Calculations on TiMoC (space group P3m1) with PBE yield a mean density of states in a window of roughly ±0.2 eV centred on EF of 0.625 states/eV per atom, an average electron speed at the Fermi level of 1.985 10⁵ m/s, a C11 of 399.2 GPa, a C12 of 149.8 GPa, a C13 of 114.8 GPa and a C33 of 396.7 GPa.
With PBE, we obtain for the (001) layered perovskite Sr2VO4 surface (6.4-Å-thick slab) a nearest-neighbor distance averaged over all atoms of 2.148 Å, a distance between the top and bottom atomic planes of the slab of 3.980 Å and a shortest interatomic distance of 1.915 Å.